First-principles data

Formula  Space group  System  lab value  Functional  Remark  Result
ordered Hf0.5Zr0.5O2  P21, No. 4  Bi-for-Zr substitution (BiZr), chemically ordered alloy  -  HSE06  spin-orbit coupling matters here, and is left out; the host's gap may be too narrow; this method missed its lab check  transition level above valence band (+1/-1) 1.99 eV; transition level below conduction band (+1/-1) 3.76 eV
rhombohedral perovskite lanthanum aluminate  -  lanthanum–oxygen divacancy (VLa–VO), ground-state structure at each charge state q  -  DD-r²SCAN  not checked against measurements  transition level above valence band (+1/0) 0.79 eV
2H-WS2  P63/mmc  Bi on W's site  -  G0W0@r²SCAN + r²SCAN+rVV10 relaxation energies  not converged with the cell's size; spin-orbit coupling matters here, and is left out; a lower state may be missing; not checked against measurements  transition level above valence band (0/-1) 0.39 eV
monoclinic HfO2  P21/c  interstitial P  -  HSE06  a lower state may be missing; an unsure finite-size correction; the host's gap may be too narrow; this method missed its lab check  transition level above valence band (+5/+3) 1.78 eV; transition level below conduction band (+5/+3) 3.91 eV
zirconia  Pca21, No. 29  Sc-for-Zr substitution (ScZr)  -  HSE06  less sure for a partly filled d or f shell; the host's gap may be too narrow; not checked against measurements  transition level above valence band (+1/-1) 1.10 eV; transition level below conduction band (+1/-1) 4.43 eV
cristobalite-like germanium diselenide  I-42d, No. 122  C-for-Se substitution (CSe)  -  G0W0@r²SCAN + r²SCAN+rVV10 relaxation energies  not converged with the cell's size; not checked against measurements  transition level above valence band (0/-1) 0.96 eV; transition level above valence band (-1/-2) 1.69 eV
Cl on As's site in free-standing monolayer arsenene (buckled honeycomb)  -  -  -  dielectric-dependent range-separated hybrid r²SCAN  depends on the cell's size; the same atoms are lower as another defect; such values missed their lab check  transition level above valence band (+1/0) 0.25 eV; transition level below conduction band (+1/0) 2.83 eV; transition level relative to the vacuum level (+1/0) -6.04 eV
4H-silicon carbide  -  Be-for-C substitution (BeC), Wyckoff 2a site, 4-fold coordinated by Si, mean neighbour distance 1.89 Å  -  DD-RSH-CAM  a charge may not be stable  transition level above valence band (+4/+3) 0.89 eV; transition level below conduction band (+4/+3) 2.45 eV; transition level above valence band (+3/+2) 1.01 eV; transition level below conduction band (+3/+2) 2.33 eV; transition level above valence band (+2/+1) 1.25 eV; transition level below conduction band (+2/+1) 2.09 eV
cubic boron phosphide  -  C at an interstitial site (C_{i})  -  r²SCAN with HSE06 band edges  a lower state may be missing  transition level above valence band (+1/0) 1.05 eV; transition level below conduction band (+1/0) 0.91 eV; transition level above valence band (0/-1) 1.68 eV; transition level below conduction band (0/-1) 0.28 eV
alpha-Al2O3  R-3c  Ir on Al's site, net spin 1 μB at charge -1 and 2 μB at charge -2  -  HISS  one charge is never the lowest (negative U); the spin is unsure; this method missed its lab check  transition level above valence band (-1/-2) 7.82 eV; transition level below conduction band (-1/-2) 1.63 eV
Ta on W's site in free-standing monolayer WSe2 (2H) under 2% biaxial tension  -  -  -  dielectric-dependent range-separated hybrid r²SCAN  depends on the cell's size; a charge is only barely stable; such values missed their lab check  transition level above valence band (+1/0) 0.08 eV; transition level below conduction band (+1/0) 2.21 eV; transition level relative to the vacuum level (+1/0) -5.77 eV
an extra Al atom in amorphous Y2Si2O7  -  mean over cells' lowest sites  -  r²SCAN+rVV10 on r²SCAN geometries  not checked against measurements; a learned potential made the glass; a charge between them is left out, as it didn't stay on the guest  transition level above valence band (+3/+1) 3.51 eV
cubic yttrium oxide  Ia-3, No. 206  O monovacancy (VO), spin magnetic moments of 1 and 0 μB in charge states +1 and 0, respectively  -  HSE06  -  transition level above valence band (+1/0) 4.18 eV; transition level below conduction band (+1/0) 1.48 eV
Al3N4Y  Cm, No. 8  Zn-for-Y substitution (ZnY), chemically ordered alloy  -  HSE06  a charge may not be stable; the host's gap may be too narrow; not checked against measurements  transition level above valence band (+1/0) 0.91 eV; transition level below conduction band (+1/0) 2.83 eV; transition level above valence band (0/-1) 1.15 eV; transition level below conduction band (0/-1) 2.59 eV
OZn  -  B atom occupying a Zn lattice site  -  r²SCAN with HSE06 band edges + a hydrogenic model with r²SCAN's band mass  the host's gap may be too narrow; this method missed its lab check  transition level above valence band (+1/0) 2.51 eV; transition level below conduction band (+1/0) 0.03 eV
silicon  -  substitutional Pt (PtSi), ground-state structure at each charge state q  Si (Fd-3m): defect level above the valence band = 0.32 eV (for Pt, donor)  r2SCAN  the spin is unsure  transition level above valence band (+1/0) 0.23 eV; pressure coefficient of the transition level's height above the valence band (+1/0) -3 meV/GPa; pressure coefficient of the transition level's depth below the conduction band (+1/0) -14 meV/GPa